[PBE+D3] CaGaGeH in P3m1, #156 (remark: doubtful: it includes the strain energy of another functional's geometry): ΔEf = -0.5 eV/atom
[RPBE] YAlO3 in R-3c (remark: doubtful: it includes the strain energy of another functional's geometry): ΔEf = -3.2 eV/atom; vs experimental value: YAlO3 (perovskite, Pnma): formation enthalpy = -1813.4 kJ/mol (298 K)
[revPBE] NaLiSe2 in P3m1: ΔEf = -0.9 eV/atom
[DFT (r2SCAN)] Ag10SbPS8 in Cm, #8: ΔEf = -0.2 eV/atom
[DFT (PBE)] HfZrTiN3 in Imm2, #44 (remark: doubtful: it includes the strain energy of another functional's geometry): ΔEf = -1.8 eV/atom
[DFT (PBE)] InGa2PAs2 in I-4m2, #119 (remark: doubtful: it includes the strain energy of another functional's geometry): ΔEf = -0.3 eV/atom
[DFT (PBE)] WNi in P4/mmm, #123 (remark: doubtful: it includes the strain energy of another functional's geometry): ΔEf = 0.1 eV/atom
[SCAN] Ca2SbBr in P-6m2, #187 (remark: doubtful: it includes the strain energy of another functional's geometry): ΔEf = -1.5 eV/atom